Calculated properties

near-interface Ga dangling bond (three N neighbours) with an extra H, Si3N4 on polar-face GaN, in the GaN, 0.6 Å away from interface 1 with Si3N4, gallium face (0001) by HSE06 (remark: one site in one model; a lower structure may be missing; a form with H as a separate proton is probably lower; not checked against measurements) -> binding energy of H referenced to interstitial H (4.9 Å into GaN), Fermi energy at the VBM of GaN, positive = bound -2.88 eV